{"compound": "V2GaN", "space_group": "P63/mmc", "method": "r2SCAN", "ρ_calc [g/cm3]": 6.61, "atomization energy per atom [eV per atom]": 5.11, "total density of states (TDOS) at E_F [per eV per atom]": 0.68}
{"compound": "Ca5OSb3", "space_group": "I4/mcm", "method": "r2SCAN", "ρ_calc [g/cm3]": 3.95, "decomposition energy (negative if stable) [meV/atom]": 32, "atomization energy per atom [eV per atom]": 3.98, "total density of states (TDOS) at E_F [per eV per atom]": 0.33}
{"compound": "CaGa2N4Sn", "space_group": "I-42m", "method": "r2SCAN", "ρ_calc [g/cm3]": 5.34, "decomposition energy (negative if stable) [meV/atom]": 159, "atomization energy per atom [eV per atom]": 4.22}
{"compound": "B2C2Ca", "space_group": "I4/mcm", "method": "r2SCAN+rVV10", "ρ_calc [g/cm3]": 2.72, "decomposition energy (negative if stable) [meV/atom]": -80, "atomization energy per atom [eV per atom]": 6.49}
{"compound": "Ti5B6", "space_group": "Cmmm", "method": "r2SCAN", "ρ_calc [g/cm3]": 4.59, "decomposition energy (negative if stable) [meV/atom]": 3, "atomization energy per atom [eV per atom]": 6.46, "total density of states (TDOS) at E_F [per eV per atom]": 0.36}
{"compound": "NaScSe2", "space_group": "R-3m", "method": "r2SCAN", "ρ_calc [g/cm3]": 4.08, "decomposition energy (negative if stable) [meV/atom]": -137, "atomization energy per atom [eV per atom]": 4.38}
{"compound": "Co3Ga16Y4", "space_group": "P4/mmm", "method": "r2SCAN", "ρ_calc [g/cm3]": 6.95, "decomposition energy (negative if stable) [meV/atom]": -10, "atomization energy per atom [eV per atom]": 3.82, "total density of states (TDOS) at E_F [per eV per atom]": 0.16}
{"compound": "CrGeNb", "space_group": "P-62m", "method": "PBEsol", "ρ_calc [g/cm3]": 8.40, "total density of states (TDOS) at E_F [per eV per atom]": 0.56}
{"compound": "BMn3", "space_group": "Cmcm", "method": "r2SCAN", "ρ_calc [g/cm3]": 6.77, "decomposition energy (negative if stable) [meV/atom]": 18, "atomization energy per atom [eV per atom]": 4.19, "total density of states (TDOS) at E_F [per eV per atom]": 0.23}
{"compound": "Sc4TeS3", "space_group": "Cmmm", "system": "no spin", "method": "r2SCAN", "ρ_calc [g/cm3]": 4.27, "atomization energy per atom [eV per atom]": 5.27, "total density of states (TDOS) at E_F [per eV per atom]": 0.472}
{"compound": "Fe5Pt4", "space_group": "I4/mmm", "method": "r2SCAN", "ρ_calc [g/cm3]": 14.18, "decomposition energy (negative if stable) [meV/atom]": 61, "atomization energy per atom [eV per atom]": 5.37, "total density of states (TDOS) at E_F [per eV per atom]": 0.59}
{"compound": "Al6FeRh5", "space_group": "P-3m1", "method": "r2SCAN", "ρ_calc [g/cm3]": 7.83, "decomposition energy (negative if stable) [meV/atom]": 5, "atomization energy per atom [eV per atom]": 5.46, "total density of states (TDOS) at E_F [per eV per atom]": 0.15}